DFT results

At the r2SCAN+rVV10 level, a surface Ru atom (bonded to 6 Al and 4 Ru, and to Ti of the adsorbate; 0.1 Å below the adsorbate-free surface's top heavy atom) beside intact adsorbed TiBr4 on bare RuAl(110) (coverage 1.00 per nm²) (remark: partly dissociated, with a bond stretched by over 18%; at best metastable, as a reacted form is lower) shows a shortest Ru-Al bond distance of 2.56 Å, a longest Ru–Al bond length of 2.63 Å, a minimum bond distance r_min(Ru–Ru) of 2.85 Å, a d_max(Ru–Ru) of 2.95 Å and an interatomic distance of the Ru-Ti bond (substrate to adsorbate) of 2.11 Å.